1. non-crystalline Si$_{3}$N$_{4}$ with 4.3 surface NH$_{2}$ and 4.3 surface NH per square nanometer, reaction N-H* + Hf(MeCp)2Me(OMe) → N-Hf(MeCp)2Me* + MeOH (Hf(MeCp)2Me(OMe) = methoxo(methyl)bis(methylcyclopentadienyl)hafnium) at a full inhibitor layer of butanal (bound by butanal → C4H8O*; 0.9 per nm²), in-plane cell area 1.16 nm²: r2SCAN+rVV10 (remark: one patch of a glass that a learned potential made; the slab has a lower form) Bader charge of the reacting N atom at the transition state -1.79 e, Bader charge of the reacting H atom at the transition state 0.57 e, Bader charge of the reacting Hf atom at the transition state 2.26 e, Bader charge of the reacting O atom at the transition state -1.23 e
2. the aqueous conversion of [MoO2(OH)2(H2O)] (distorted trigonal bipyramidal, singlet) to [MoO2(OH)2(H2O)2] (octahedral, singlet), balanced by liquid water: r2SCAN-D4/SMD//B3LYP-D4 with no outer waters (remark: not checked against measurements) standard Gibbs energy change at 25 °C 7.0 kJ/mol
3. Cl-terminated m-HfO$_{2}$(-111) (9.2 Cl nm⁻²), reaction Hf* + 4 Cl* + 2 HCOOH(g) → Hf vacancy + HfCl2(HCOO)2(g) + 2 HCl(g) at a top Hf atom (originally bonded to 4 O and 3 Cl), 1.31 nm² slab cell: HSE06-D3(BJ)//r2SCAN+rVV10 (remark: r2SCAN+rVV10 missed its lab check on which materials etch; includes the strain of a crowded layer; may include a rearrangement of the surface) overall reaction energy per atom removed 2.05 eV
4. bilayer of WSSe (S-W-Se from the bottom) on WSSe (Se-W-S from the bottom) in AbA CbC stacking, stacking sequence read from the bottom up, capital letters denote anions: optB86b-vdW (remark: not checked against measurements) valence band maximum relative to the vacuum above -4.737 eV, conduction band minimum relative to the vacuum above -3.575 eV
5. amorphous In-Ga-Zn-O (In:Ga:Zn = 3:1:2), Zn atom (neighbours O at 1.95, 1.95 and 1.98 Å; H at 1.68 Å; nearest metal Ga at 3.15 Å; 1.68 Å from the defect) at interstitial H (charge 0; as H on metal; nearest metals Zn at 1.7 Å, Zn at 1.8 Å, Zn at 3.0 Å, In at 3.6 Å and In at 3.7 Å): r²SCAN (remark: a learned potential made the glass; the structure isn't a minimum in HSE06; this form is never the stable one in HSE06) net s spin on the atom (in its PAW sphere) 0.004 electrons, net p spin on the atom (in its PAW sphere) 0.017 electrons, net d spin on the atom (in its PAW sphere) 0.039 electrons
6. clean (0001)-oriented α-Al$_{2}$O$_{3}$ surface, Cl atom (bonded to Si, and to Al of the surface; one of 2 alike) of intact adsorbed Si2Cl6, surface coverage 0.73 nm⁻²: r2SCAN ΔSCF on r2SCAN+rVV10 geometries (remark: not checked against measurements; at best metastable, as a reacted form is lower) core-level Cl 2p3/2 binding-energy shift (relative to Cl bonded to Si in gaseous Si2Cl6) 0.16 eV, initial-state part of the Cl 2p3/2 shift (relative to Cl bonded to Si in gaseous Si2Cl6) 1.15 eV, final-state (screening) part of the Cl 2p3/2 shift (relative to Cl bonded to Si in gaseous Si2Cl6) -0.99 eV
7. H-passivated Si(100)-2×1 with each dimer atom bonded to one H, inhibitor layer of butanal (bound by butanal + H* → C4H9O*), in-plane cell area 1.18 nm²: rev-vdW-DF2//r2SCAN+rVV10 (remark: r2SCAN+rVV10 missed its lab check on layers' densities and losses; this layer may not form) saturation coverage (until sites run out or further molecules gain over 0.5 eV less than the first) 5.9 molecules per nm²
8. initially clean, siloxane-capped alpha-quartz SiO$_{2}$(0001) after adsorption of 0.7 × 10¹⁴ HF molecules/cm², reaction HF(g) → HF(surface, split or whole), 1.44 nm² slab cell: HSE06//r2SCAN+rVV10 (remark: not checked against measurements; a rebuilt layer, which a real surface needn't reach) mean reaction energy (from zero up to this coverage) -1.26 eV
9. [In(SO$_{4}$)(H$_{2}$O)$_{5}$]⁺(aq), octahedral, singlet, ligand bound by 1 sulfuryl O; ligand, in any protonation state: sulfate: ωB97M-V/SMD//B3LYP-D4 with no outer waters Wiberg bond order from In to the ligand's sulfuryl O 0.43, lowest Wiberg bond order from In to water 0.31, highest Wiberg bond order from In to water 0.33
10. Bi-substituted 4H-SiC (P63mc, 6.25% of Si atoms replaced, dopant density 3.0×10²¹ cm⁻³), neutral dopant in a periodic supercell, quasi-cubic site with 4 C neighbors, undoped r2SCAN lattice parameters, 3m site symmetry, without SOC: HSE06 on r2SCAN geometries (remark: not checked against measurements; another form is close in energy, and other methods may prefer it) shift of the valence band edge on doping (aligned at the host's cores) -0.044 eV, spectral weight kept by the valence band edge 86 %, share of the valence band edge on Bi 6.6 %
11. gas-phase ion-pair formation e⁻ + Rh(NMe2) → Rh⁺ + NMe2⁻ + e⁻: B2GP-PLYP-D3(BJ)//ωB97X-D3(BJ) (remark: not checked against measurements; an atom's spin-orbit lowering may be too small) thermochemical threshold energy at 0 K 9.14 eV
12. electron-attachment-induced dissociation of gaseous CrO into O⁻ and a neutral chromium atom: B2GP-PLYP-D3(BJ)//ωB97X-D3(BJ) (remark: not checked against measurements; spin-contaminated) thermochemical threshold energy at 0 K 2.58 eV
13. monoclinic P21/c Hf$_{0.5}$Zr$_{0.5}$O$_{2}$ with 18.8% cation-site Lu doping and 4.69% of O sites vacant for charge compensation, 0 GPa, Hf$_{13}$Zr$_{13}$Lu$_{6}$O$_{61}$ quasirandom supercell, single configuration: r2SCAN+rVV10 (remark: the monoclinic phase is strongly distorted) mean Bader charge of Lu 2.21 e, mean Bader charge of Hf 2.71 e, mean Bader charge of Zr 2.67 e, mean Bader charge of O -1.36 e
14. isolated neutral F–Ne diatomic system, lowest-energy electronic solution found, vs. two non-interacting atoms: scalar-relativistic MP2 (remark: not checked against measurements) interaction energy (0.3 Å apart) 962.0 eV, interaction energy (0.35 Å apart) 664.6 eV, interaction energy (0.4 Å apart) 468.1 eV, interaction energy (0.45 Å apart) 333.4 eV, interaction energy (0.5 Å apart) 240.2 eV, interaction energy (0.6 Å apart) 129.8 eV
15. zb-AlN:Zn,Zr with Zn on 4.17% and Zr on 4.17% of cation sites, 0 GPa, Al$_{44}$Zn$_{2}$Zr$_{2}$N$_{48}$ quasirandom supercell, single configuration: r2SCAN+rVV10 volume per cation site 21.30 Å³
16. wurtzite ZnO with Ca on 8.33% of the cation sites, (0001) film at -1% biaxial strain, one quasi-random Zn44Ca4O48 cell: r²SCAN (remark: the same calculation in r2SCAN+rVV10 missed its lab check) optical permittivity perpendicular to c 4.15, optical permittivity along c 4.24
17. the gas-phase dissociative ionization e⁻ + Ge(OH)2 → Ge(OH)⁺ + OH + 2 e⁻: CCSD(T)//ωB97X-D3(BJ) (remark: not checked against measurements) thermochemical threshold energy at 0 K 11.44 eV
18. third intermediate in the aqueous cleavage of the Si-N bond of Si(NH2)3-NH2 (a cluster model of silicon nitride) by water (helped by H2PO4⁻), 3 further explicit waters, etchant at 1 mol/L, associative path; at this point: adduct: ωB97M-V/SMD//B3LYP-D4 Si-N Wiberg bond order (bond to the leaving group) 0.44, intrinsic atomic orbital charge on the central Si 1.71 e, intrinsic atomic orbital charge on the leaving N -0.76 e
19. zinc blende GeSi, Mn on the Si site: DD-RSH-CAM (remark: this charge state isn't settled) distance from the Mn atom to its nearest neighbour, Ge (charge +1) 2.51 Å, displacement of the Mn atom from the lattice site (charge +1) 0.17 Å, distance from the Mn atom to its nearest neighbour, Ge (charge 0) 2.50 Å, displacement of the Mn atom from the lattice site (charge 0) 0.07 Å, distance from the Mn atom to its nearest neighbour, Ge (charge -1) 2.47 Å, displacement of the Mn atom from the lattice site (charge -1) 0.08 Å
20. AlMe3 adsorbed on fluorinated β-Ga2O3(010), with 2.9 terminal F and 8.7 bridging F per nm², non-dissociative adsorption, θ = 0.73 nm⁻²: r2SCAN+rVV10 (remark: partly dissociated, with a bond stretched by over 18%; the surface is metastable, as it has a lower form; at best metastable, as a reacted form is lower in r2SCAN+rVV10) deformation energy of the surface 1.57 eV, deformation energy of the adsorbate 2.43 eV, interaction energy of the deformed adsorbate and surface -6.13 eV, nonlocal dispersion term of the adsorption energy -0.38 eV
21. hydroxylated m-ZrO$_{2}$(-111) with 4.5 bridging OH/nm², reaction Hf(MeCp)2Me(OMe) → Hf(MeCp)2(OMe)* + Me* (Hf(MeCp)2Me(OMe) = methoxo(methyl)bis(methylcyclopentadienyl)hafnium), supercell area 1.33 nm², p$_{gas}$ = 10 Pa: transition-state theory on optB88-vdW//r2SCAN+rVV10 (remark: r2SCAN+rVV10 missed its lab check on sticking probabilities; includes a rearrangement of the surface; the product can fall back, so it assumes a further step that takes 1 s; with estimated vibrations) log10 of the net rate per site in s⁻¹, ignoring competing reactions (150 °C) -0.4, log10 of the net rate per site in s⁻¹, ignoring competing reactions (250 °C) -3.3, log10 of the net rate per site in s⁻¹, ignoring competing reactions (350 °C) -5.5, log10 of the net rate per site in s⁻¹, ignoring competing reactions (450 °C) -7.1
22. third transition state (TS3) in the mechanism by which H$_{2}$SO$_{4}$ breaks the Zr–O bond of Zr(OH)$_{3}$-OZr(OH)$_{3}$ (a cluster representing ZrO$_{2}$) in water, 3 further explicit waters, etchant at 1 mol/L, its parts already together, a path on which the metal first binds the new group; at this point: Zr-O breaks: ωB97M-V/SMD//B3LYP-D4 Zr-O Wiberg bond order (bond to the leaving group) 0.05, intrinsic atomic orbital charge on the central Zr 1.81 e, intrinsic atomic orbital charge on the leaving O -0.69 e
23. anatase TiO2 with 2 La for Ti and 1 O vacancy in 12 formula units, lowest arrangement found, stress-free, space group P1, the ideal anatase cell's axes a ≤ b: LDA (remark: not checked against measurements; the anatase cell is partly reconstructed; includes local shifts around the defects) mean polar displacement of Ti along a 0.034 Å, mean polar displacement of Ti along b 0.026 Å, mean polar displacement of Ti along c 0.009 Å, ionic polarization from formal charges 12.7 μC/cm²
24. zinc blende ZnTe, interstitial Si atom: DD-RSH-CAM (remark: the guest may have taken a host atom's site) distance from the Si atom to its nearest neighbour, Zn (charge -2) 2.31 Å